Computed values

When a lutetium-on-yttrium substitution (Lu(Y)) in Y3AuAl3Ge2 in P31m, No. 157 (substitution level 1/9) is calculated with PET-OMAD-S (machine-learned potential), the energy of substitution is 0.3 eV.
We ran r2SCAN meta-GGA on Sr2ZnGa4Ge3 in P-4m2, No. 115 and found that its unit cell dimension a is 4.614 Å and its lattice parameter c is 10.07 Å.